DFT results

InGaZnO<sub>4</sub> in the amorphous state, O atom (bonded to 1 Ga and 2 Zn at 1.86 to 2.06 Å), defect-free, quenched sample 4
functional: HSE06 on r²SCAN geometries
remark: such values missed their lab check; a learned potential made the glass
nuclear quadrupole coupling constant C_Q of ¹⁷O: 3.43 MHz